Computed values

compound, space group, system, method, remark, result
InGaP2, P4/mmm, -, r2SCAN, -, crystal density 5.406 g/cm^3; average nearest-neighbor distance ⟨d_NN⟩ 2.665 Å; mean interatomic distance between indium and its 6 nearest neighbouring atoms 2.665 Å; mean interatomic distance between gallium and its 6 nearest neighbouring atoms 2.665 Å
AlTe2Zr6, "P31m, No. 157", "neutral Al_i defect, 27-atom supercell", PBEsol, -, density of states N(E) averaged over approximately E_F ± 0.4 eV 0.700 states/eV per atom
Cu3AgCd2I8, C2, -, HSE06, -, m_e* 0.27 m₀
Al2Se3, "I41md, No. 109", "neutral Vac_Al defect, 30-atom supercell, Al-rich conditions", r2SCAN, -, formation energy E_f 3.87 eV
CHf2Mg, "P63/mmc, No. 194", "neutral Vac_Mg defect, 32-atom supercell", r2SCAN, -, mean outward NN displacement Δr around the defect 0.004 Å; maximum host-atom displacement Δr_max 0.059 Å
Ca6FNSiSn, "F-43m, No. 216", -, LDA, -, average volume per atom 21.0 A^3/atom
GdNiO3, Pnma, "(100) surface, 10.9 Å film", r2SCAN, -, workfunction 5.68 eV
Br2H4MnO2, "C2/m, No. 12", "neutral Vac_H defect, 36-atom host supercell, chemical potentials taken from the elemental phases", PBEsol, not the ground state, formation energy E_f 1.25 eV
As4Ga2In3Sb, "R3m, No. 160", -, r2SCAN, -, unit cell dimension a 4.260 Å; lattice parameter c 52.47 Å
Pd4Si3Y2Zn, "P-4m2, No. 115", "Au_Zn defect, 1/4 substitution", PBEsol, -, density of states N(E) averaged over approximately E_F ± 0.4 eV 0.561 states/eV per atom
CO8Si3, "C2, No. 5", -, mTASK, doubtful, harmonic average of the effective mass of holes over crystal directions 4.733 m₀
Al2PSb, I-42d, "(110) surface, 10.3 Å film", PET-OMat-S (machine-learned potential), -, surface energy 0.68 J m⁻²
AlIn2, "Fddd, No. 70", "neutral Al_In defect (13-fold site), 36-atom supercell, In-rich conditions", r2SCAN, -, formation energy E_f 0.13 eV
rhombohedral perovskite CuLaO3, -, "Cl_O defect, 1/24 substitution", LDA, -, density of states N(E) averaged over approximately E_F ± 0.4 eV 0.278 states/eV per atom
IrRhTi4, "P4/mmm, No. 123", -, r2SCAN, -, average volume per atom 15.2 A^3/atom
NNi8(111), "Fm-3m, No. 225", 8.2 Å thick layer, PBEsol, -, surface energy 2.26 J m⁻²
Bi2Ni3Te2(001), "C2/m, No. 12", 11.5 Å thick layer, LDA, -, calculated band gap E_g 0.00 eV
AsInSeZn, "R3m, No. 160", "Ga_Zn defect, 1/7 substitution", HSE06, doubtful: it includes the strain energy of another functional's geometry, substitution energy E_sub 1.37 eV
AlN3ScY, "P3m1, No. 156", -, r2SCAN, -, unit cell dimension a 3.186 Å; lattice parameter c 15.59 Å
H4O4P2Zn, "Pmma, No. 51", "neutral P_i defect, 44-atom supercell", HSE06+D3(BJ), -, calculated gap between the highest occupied and lowest unoccupied levels 2.582 eV; cell spin magnetic moment 1 μB; largest on-site spin moment 0.398 μB
CaCoO8S2, "C2/m, No. 12", "neutral Vac_O defect (site 1 of 3), 36-atom supercell", r2SCAN, -, mean outward NN displacement Δr around the defect -0.176 Å; maximum host-atom displacement Δr_max 0.189 Å
Y3Ni2AuIn3, P-62m, "(10-10) surface, 19.5 Å film", HISS, -, calculated band gap E_g 0.00 eV
Mo3Te8Ti, "Cm, No. 8", "I_Te defect (site 1 of 4), 1/16 substitution", mBEEF, doubtful: it includes the strain energy of another functional's geometry, substitution energy E_sub -0.29 eV
AlY3(111), "Pm-3m, No. 221", 5.4 Å thick layer, SCAN+rVV10, doubtful: it includes the strain energy of another functional's geometry, surface energy 1.14 J m⁻²
Ca2AlGeAs, P21/m, -, SevenNet-0 (machine-learned potential), -, G_H 14.44 GPa; VRH Young's modulus 39.26 GPa; Poisson's ratio (Hill) 0.359; polycrystalline longitudinal sound velocity 4.403 km s⁻¹; transverse wave speed c_T in a polycrystalline solid 2.064 km s⁻¹; elastic Debye temperature θ_D 236.7 K
CrCs4Se4, "I-42m, No. 121", -, r2SCAN, -, enthalpy of formation -1.18 eV/atom
AgBrSrTe, "P4/nmm, No. 129", -, HSE06, -, unit cell dimension a 4.812 Å; lattice parameter c 9.949 Å; crystal density 5.809 g/cm^3; average nearest-neighbor distance ⟨d_NN⟩ 3.011 Å; mean interatomic distance between tellurium and its 4 nearest neighbouring atoms 2.932 Å
PdRh3, "I4/mmm, No. 139", "neutral Vac_Rh defect (site 2 of 2), 32-atom supercell", r2SCAN, -, mean outward NN displacement Δr around the defect -0.022 Å; maximum host-atom displacement Δr_max 0.074 Å
Pb8S3SeTe4, R-3m, "Li substituting for Pb (next to 2 S, 1 Se and 3 Te), 1 in 16", HSE06, -, calculated widest DOS gap near the Fermi level E_F 0.831 eV; calculated gap between the highest occupied and lowest unoccupied levels 0.000 eV
BaCu2InSe4, "I-42m, No. 121", -, N12, -, density of states N(E) averaged over approximately E_F ± 0.4 eV 0.323 states/eV per atom
GePb3Se4, "Pm, No. 6", -, rVV10, -, crystal density 6.796 g/cm^3; average nearest-neighbor distance ⟨d_NN⟩ 2.761 Å; unit cell dimension a 7.207 Å; lattice parameter b 4.147 Å; lattice parameter c 8.599 Å; interaxial angle β in the conventional cell 106.2 degrees
TlTaSe3, Pnma, "(010) surface, 7.2 Å film", HSE12, -, electron affinity (EA) 3.64 eV